Mo substituting for Si at the (011) twin boundary in C54 TiSi2, one solute atom per 1.13 nm², with a the shortest axis and c the longest by DFT-r2SCAN (remark: not checked against measurements) -> minimum segregation energy over all sites, relative to a substitutional site in bulk TiSi₂ (negative if bound) -0.36 eV